Calculated properties

As1 Sb1 Se2 Sn4 [P2/m] by r2SCAN+rVV10 -> reflectivity at 450 nm 68 %, reflectivity at 550 nm 69 %, reflectivity at 633 nm 72 %, reflectivity at 650 nm 73 %
Ba3 Ga3 Pd1 [Cmcm] by r2SCAN -> reflectivity at 450 nm 46 %, reflectivity at 550 nm 50 %, reflectivity at 633 nm 47 %, reflectivity at 650 nm 47 %
Mo1 Rh6 Sc1 [P4/mmm] by r2SCAN -> reflectivity at 450 nm 67 %, reflectivity at 550 nm 68 %, reflectivity at 633 nm 73 %, reflectivity at 650 nm 73 %
Mg14AgAl [P4/mmm] by r2SCAN -> reflectivity at 450 nm 90 %, reflectivity at 550 nm 90 %, reflectivity at 633 nm 90 %, reflectivity at 650 nm 90 %
Ag3 Mg1 Y2 [P-3m1] by r2SCAN -> reflectivity at 450 nm 35 %, reflectivity at 550 nm 51 %, reflectivity at 633 nm 59 %, reflectivity at 650 nm 60 %
In1 Sb1 Te2 [P21/m] by r2SCAN+rVV10 -> reflectivity at 450 nm 65 %, reflectivity at 550 nm 65 %, reflectivity at 633 nm 69 %, reflectivity at 650 nm 70 %
In2 La1 Sc1 [Fm-3m] by r2SCAN -> reflectivity at 450 nm 62 %, reflectivity at 550 nm 54 %, reflectivity at 633 nm 59 %, reflectivity at 650 nm 60 %
Al4 Ir1 Pd3 [R3] by r2SCAN -> reflectivity at 450 nm 42 %, reflectivity at 550 nm 49 %, reflectivity at 633 nm 54 %, reflectivity at 650 nm 54 %
Cu2 Ge2 Mg1 Sr1 [P-3m1] by r2SCAN -> reflectivity at 450 nm 41 %, reflectivity at 550 nm 33 %, reflectivity at 633 nm 30 %, reflectivity at 650 nm 35 %
La1 Pt5 Sb1 [R-3] by r2SCAN -> reflectivity at 450 nm 56 %, reflectivity at 550 nm 57 %, reflectivity at 633 nm 59 %, reflectivity at 650 nm 59 %
Mg2Ni6N [Fm-3m] by r2SCAN -> reflectivity at 450 nm 46 %, reflectivity at 550 nm 41 %, reflectivity at 633 nm 49 %, reflectivity at 650 nm 51 %
Al6 Ga2 Zr1 [C2/m] by r2SCAN -> reflectivity at 450 nm 73 %, reflectivity at 550 nm 72 %, reflectivity at 633 nm 70 %, reflectivity at 650 nm 70 %